Calculated properties

- ZnThSe3 (Cmcm): DFT (r2SCAN) bulk modulus 74 GPa
- (21-1)-oriented Hf1 Nb1 O4 surface (P2₁/c, monoclinic): DFT (r2SCAN) adsorption energy of whole NH3 in r2SCAN -1.32 eV
- AlF3 (Pmmn): Slack's formula on r²SCAN's elastic constants lattice thermal conductivity at 300 K by Slack's formula 7.6 W/(m K); vs experiment: AlF3 (phase not stated): thermal conductivity = 0.31 W/(m K) (cross-plane, 0.194-0.544 um film on sapphire)
- ZrRuTe (F-43m): DFT (r2SCAN) shear modulus 67 GPa, Young's modulus 174 GPa